Simulation summary

[PBEsol] L12 AlCo3, -1.5% biaxial strain in the (001) plane: density of states within about 0.2 eV of the Fermi level = 1.598 states/eV per atom, mean Fermi velocity = 1.585 10⁵ m/s, spin polarisation near the Fermi level = -74.97 %, largest spin moment on one atom = 1.329 μB, magnetocrystalline anisotropy (positive for an easy axis) = -0.035 meV/atom, magnetocrystalline anisotropy per volume (positive for an easy axis) = -0.518 MJ/m³
[rVV10] CH4 (space group I-43m): mean electron mass = 0.65 electron masses